Simulation summary

a-Ga2O3, Ga atom (bonded to 4 O; 2.84 Å from the defect) at interstitial H (charge -1; as a hydroxyl; nearest metals Ga at 2.4 Å, Ga at 2.6 Å, Ga at 2.8 Å, Ga at 2.8 Å and Ga at 2.9 Å) by HSE06 on r2SCAN geometries (remark: such values missed their lab check; a learned potential made the glass; metals trap two of the electrons; the sign means little, as η is near 1) -> ⁷¹Ga QCC (C_Q) 19.1 MHz
amorphous Ta2O5 bearing 4.7 OH groups per square nanometer, surface O atom (bonded to H and Ta, and to Al of the adsorbate; 2.2 Å below the adsorbate-free surface's top heavy atom) beside the adsorbed product of the step O-AlEt2* + H2O → O-AlEt(OH)* + C2H6 (earlier: AlEt3 monomer binds at O-H and loses Et as C2H6), coverage 0.79 × 10¹⁴ cm⁻² by r2SCAN ΔSCF on r2SCAN+rVV10 geometries (remark: its lab check passed, but had no case like this; one small patch, and a learned potential made the glass; the surface is metastable, as it has a lower form; the product may have lower forms) -> O 1s BE (vs. E_vac of the adsorbate-free surface, one-point calibration to experiment) 536.64 eV, ΔBE(O 1s) vs. the substrate peak 1.41 eV, initial-state term of ΔEB(O 1s) relative to the substrate line 0.06 eV, final-state (screening) contribution to the O 1s binding energy shift from the substrate line 1.35 eV
bare Ge(100), with buckled dimers (p(2×2)), Ge atom (in Cl2Ge; bonded to 2 Cl, and to Ge of the surface) of reacted GeCl4 (split into Cl2Ge (on Ge) and 2 × Cl (on Ge)), coverage 0.78 per nm² by r2SCAN on r2SCAN+rVV10 geometries (remark: other products may be lower; less sure, as electrons probably drifted into a level that the hole pulls down) -> final-state partial charge on Ge from Bader analysis, including the charge of the core hole 0.78 e, adsorbate Bader electron gain in the core-hole state (overstates charge transfer) 0.69
hydroxylated (001) surface of monoclinic HfO2 with 7.6 bridging OH groups per nm², band of the bend of OH bonded to two Hf (the highest in wavenumber of 4 such; 3 modes per cell) at the reacting site before the step O-H* + (O)2HfCl2* → (O)3HfCl* + HCl (earlier: HfCl4 binds at O-H and loses Cl as HCl, then the grafted group loses Cl as HCl to another O-H; one surface proton had also moved), cell covering 1.1 square nanometres by DFT (PBEsol) (remark: not checked against measurements) -> IR intensity per cell with the field normal to the surface 0.4 km/mol
the product complex of the gas-phase abstraction Pt(MeCp)(CH3)3 + F → Pt(MeCp)(CH2)(CH3)2 + HF, doublet by PW6B95-D3(BJ)//ωB97X-D3(BJ) (remark: not checked against measurements) -> enthalpy at 298 K with respect to the infinitely separated reactants -181.1 kJ/mol
acetic acid adsorbed on bare monoclinic ZrO2(001), coverage 0.93 per nm², intact by r2SCAN+rVV10 (remark: the surface is metastable, as it has a lower form; a bond of the surface opens) -> surface deformation energy 1.43 eV, molecular deformation energy on adsorption 2.69 eV, ΔE_int of the deformed adsorbate and slab -6.87 eV, ΔEc,nl on adsorption (nonlocal dispersion term) -0.37 eV
α-cristobalite SiO2(101) surface with 4.9 single silanol groups per nm², band of the antisymmetric deformation of SiH3 bonded to O (2 modes per cell) at the reacting site after the step O-H* + SiH3(NiPr2) → O-SiH3* + HNiPr2, cell covering 1.6 square nanometres by rev-vdW-DF2 (remark: not checked against measurements; another conformer than in r2SCAN+rVV10; the product may have lower forms) -> IR intensity per cell with the field normal to the surface 1.3 km/mol
SiCH3* + H* → CH4* + Si* on Pt(111) by rev-vdW-DF2 (remark: this method missed its lab check) -> barrier height from the separately adsorbed reactants 2.16 eV